Computed values

Ir3Cr (No. 10) by HSE06 (remark: not the ground state) → magnetic moment 0.00 μB/atom
BaPb3Ga4O10 (P1) by PBEsol → lowest optical phonon at the zone centre (negative if imaginary) 41.68 cm⁻¹, mean electronic relative permittivity 4.931, long-wavelength refractive index (mean over directions) 2.221
Cr3Co4Zn (R-3m) by PBEsol → formation energy 0.12 eV/atom
Au3VSe4 (P-43m) by r2SCAN → hole mass (harmonic mean over directions) 0.399 m_e
zinc blende CdTe, at 4 GPa by r2SCAN → lattice constant a 6.383 Å, density 6.130 g/cm³, mean distance to the nearest neighbour 2.764 Å, shortest distance from Te to its first shell of neighbours 2.764 Å, longest distance from Te to its first shell of neighbours 2.764 Å, change in volume -7.807 % [observed: CdTe (F-43m) at ambient pressure: density 5.85 g/cm³ (300 K); CdTe (zincblende, F-43m) at ambient pressure: a = 6.481 Å (300 K)]
In7P2AsSb4 (R3m) by PET-OMAD-S (machine-learned potential) → lowest optical phonon at the zone centre (negative if imaginary) 20.44 cm⁻¹, mean lattice thermal conductivity at 300 K 6.101 W/(m K), lattice thermal conductivity across the c axis at 300 K 6.512 W/(m K), lattice thermal conductivity along the c axis at 300 K 5.279 W/(m K), mean lattice thermal conductivity at 300 K with a single isotope of each element 6.119 W/(m K)
Li5AgCu4 (Cmmm) by MS-B86bl → formation energy -0.04 eV/atom
La2Au2SbP (P3m1) by PBEsol → formation energy -0.96 eV/atom
ScMgSe2 (No. 166) by r2SCAN → formation energy -1.57 eV/atom
AlTlPAs (No. 160) by rev-vdW-DF2 → lowest optical phonon at the zone centre (negative if imaginary) 27.39 cm⁻¹
PbSiC (P-3m1) by MS1 → formation energy 0.85 eV/atom
Ag2Ga2Se3Te (R3m) by r2SCAN+D3(BJ) → volume 26.6 Å³/atom